DFT results

Formula & Case & Functional & Remark & Interlayer binding energy (per interface) [meV/Å²] \\
\hline
3L WSe2 (AbA/CaC/AcA) & stacking sequence read from the bottom up, capital letters denote anions & optB86b-vdW & not checked against measurements; sensitive to the choice of valence shells & 25.04 \\